Compound, Space group, System, Method, Remark, Highest Γ-point phonon frequency [cm-1]
W5TaN6, No. 8, -, PET-OMat-S (machine-learned potential), without LO-TO splitting, 563
TaRu3, Pm-3m, on the lattice of TaCo3, MACE-MPA-0 (machine-learned potential), without LO-TO splitting, 280
CsCl-type TiCo, -, -, DFT-PBE, without LO-TO splitting, 230
ordered Sn0.5Si0.5O2, No. 109, -, MACE-MPA-0+D3(BJ) (machine-learned potential), without LO-TO splitting, 866
CuAl2 (copper dialuminide), No. 225, cell parameters taken from PtAl2, DFT-PBE, without LO-TO splitting, 230
Sn2HfSiO8, No. 35, -, SevenNet-l3i5+D3(BJ) (machine-learned potential), without LO-TO splitting, 798
CaZnO2, P3m1, -, BLYP, without LO-TO splitting, 488
GeSi5, No. 156, +2.25% biaxial strain parallel to (0001), PET-OMat-S (machine-learned potential), without LO-TO splitting, 484
ordered W0.75Mo0.25O3, No. 25, +0.8% biaxial strain parallel to (001), PET-MAD-S 1.6 (machine-learned potential), without LO-TO splitting, 991
IrLaSi3, No. 107, "biaxially strained by -3% in the (001) plane, cell otherwise fixed", DFT-PBEsol, without LO-TO splitting, 419
K2Sb2TiS6, P-3, -, MACE-MPA-0 (machine-learned potential), without LO-TO splitting, 299
ordered Cd0.75Zn0.25Se, No. 6, 4 GPa, CHGNet 0.3.0 (machine-learned potential), without LO-TO splitting, 201